DFT results

With r2SCAN, we obtain for substitutional Sb on the Si site at the NiSi2(111)/3C-SiC(111) coincidence interface (both sides Si-terminated) (Γ = 1/1.13 atoms/nm², 9:13 interface supercell, twisted by 13.9°, SiC lattice strained 2.9% and 2.9%) (remark: not checked against measurements; an idealized interface, with no sites tried inside the SiC; the conductor would break within itself first; includes a transfer of charge that parted faces wouldn't have) an E_seg at the SiC fracture surface vs. a bulk NiSi2 substitutional site (negative = bound) of -3.58 eV.